Calculated properties

## AlYO$_3$ (P3m1, #156)
SevenNet-0 (machine-learned potential) results
lowest Γ-point phonon frequency excluding acoustic modes (imaginary reported as negative): 124.8 cm⁻¹

## Co2Ni5 (Immm)
WC results
net magnetization: 0.9 Bohr magnetons per atom

## L21 Ni$_2$MnGa
RPBE results
density of states within about 0.2 eV of the Fermi energy: 0.690 states/eV per atom
mean magnitude of the group velocity on the Fermi surface: 4.296 10⁵ m/s
spin polarisation of the electronic states near the Fermi level: -34.44 %
largest local spin magnetic moment μ$_{spin}$: 3.350 μB
experimental value: ordered moment 2.74 μB (L2_1, for Mn, extrapolated to 0 K, polarised neutron scattering)

## Si$_2$CGe (R3m, #160), +1.5% axial strain in the [11$\bar{2}$0] direction
PET-OMat-S (machine-learned potential) results
energy relative to the unstrained structure: 1.223 meV per atom
applied uniaxial stress (σ > 0 for tension): 1.687 GPa

## CuO$_2$ (Fd$\bar{3}$m, #227), pressure: 8 GPa
PBE+U results
calculated band-gap energy: 0.0 eV

## Pb$_2$ZrSnO$_6$ (Fm$\bar{3}$m, #225)
r²SCAN results
mean atomic volume: 14 Å³ per atom

## La$_2$YLuO$_6$ (P2$_1$/c, #14), +3% equibiaxial strain in (001), other strain components zero
GGA-PBE results
average in-plane normal stress (+ tensile, − compressive): 8.684 GPa

## Fe4Co3Ni (Cmmm), -1.5% uniaxial strain along [010]
GGA-PBE results
longest Ni–neighbour distance in the first coordination sphere: 2.909 Å
average lateral strain: 0.639 %

## Ti$_4$MoAl$_3$ (Cm, #8), (100) biaxial strain, ε = -3%
PET-OMAD-S (machine-learned potential) results
energy relative to the unstrained structure: 19.99 meV per atom
average in-plane normal stress (+ tensile, − compressive): -6.819 GPa

## CuSn$_4$ (Ccce, #68), (010) biaxial strain, ε = -3%
GGA-PBE results
density of states within about 0.2 eV of the Fermi energy: 0.438 states/eV per atom
energy relative to the unstrained structure: 18.26 meV per atom
average in-plane normal stress (+ tensile, − compressive): -3.512 GPa

## SnGeSeTe (R3m), +3% uniaxial strain along [0001]
vdW-DF-cx results
calculated band-gap energy: 0.3 eV

## Pb$_2$Zn$_2$Se$_2$TeS (P3m1, #156)
optB88-vdW results
mean atomic volume: 31 Å³ per atom

## ZrPtSe$_3$Te, 2D sheet, under an in-plane biaxial strain of +1%
GGA-PBEsol results
WF: 4.6 eV

## Ag$_3$AsO$_4$ (P$\bar{4}$3n, #218)
GGA-PBEsol results
lowest Γ-point phonon frequency excluding acoustic modes (imaginary reported as negative): -35.64 cm⁻¹

## La$_3$Ti$_2$AlO$_9$ (P4/mmm, #123), (100) biaxial strain, ε = +1%
r²SCAN results
density of states within about 0.4 eV of the Fermi energy: 0.330 states/eV per atom
energy relative to the unstrained structure: 2.929 meV per atom
average in-plane normal stress (+ tensile, − compressive): 3.825 GPa

## SnSe, 2D sheet, under an in-plane biaxial strain of +1.5%
GGA-PBE results
IP: 4.5 eV